Simulation summary

DFT (PBE) gives AlGa2As3 (P3m1) (remark: without LO-TO splitting) a highest zone-center phonon of 353 cm⁻¹.
DFT (PBEsol) predicts that Co3Fe (P4/mmm) ((001)-plane biaxial strain: +2%) has a volume of 11 Å³ per atom.
PET-MAD-S 1.6 (machine-learned potential) gives cubic BaZrO3 (Pm-3m) (-1.2% uniaxial strain along [111]) a lowest optical phonon at the zone centre (negative if imaginary) of 104.7 cm⁻¹.
DFT-LDA gives GeSiO4 (Cmmm) ((001) plane strained biaxially by +2%, remaining dimensions unchanged) an electron effective mass of 0.36 electron masses.
PET-OMAD-S (machine-learned potential) gives Li4Cl3Br (Cmmm) (remark: without LO-TO splitting) a highest zone-center phonon of 410 cm⁻¹.
DFT (PBEsol) predicts that NbTa3S10 (P4mm) has a density of states within about 0.4 eV of the Fermi level of 0.457 states/eV per atom.
DFT (PBE) predicts that MgZnO2 (R3m) has a volume of 12 Å³ per atom.
PET-OMAD-S (machine-learned potential) predicts that AlB2N2P (P3m1) (remark: without LO-TO splitting) has a highest zone-center phonon of 953 cm⁻¹.
DFT (PBE) gives orthorhombic perovskite NbKO3 ([100] axis strained uniaxially by -2%) a static dielectric constant of 26. Measurements on unstrained NbKO3 (Amm2) find a static permittivity of 1000 (component relevant to r42).
r2SCAN meta-GGA gives In4AsSb3 (P-4m2) a volume of 33 Å³ per atom.
DFT (PBE) predicts that HfTi3CP3 (R3m) (-4.5% strain along [0001], no Poisson relaxation) has a density of states within about 0.2 eV of the Fermi level of 0.489 states/eV per atom, an energy relative to the unstrained cell of 23.95 meV/atom and a uniaxial stress, positive in tension of -11.70 GPa.
r2SCAN meta-GGA gives VAg3O4 (P-1) ((001)-plane biaxial strain: +3%) an electron effective mass of 1.59 electron masses.